formula; space group; case; functional; computed smallest direct gap [eV]
CdMgK2P2; P-4m2; cell parameters taken from K2MgCdAs2; r²SCANh; 1.704
AgCuSc2Se4; I-4; at 4 GPa; HSE06; 2.599
CdTlNaSe2; C2/m; -; HSE06; 1.631
K2AuCuTe2; C2/m; -; r2SCAN; 1.657